Computed values

* HfMnPdTi [P4mm]: r2SCAN lowest optical phonon at the zone centre (negative if imaginary) 106.9 cm⁻¹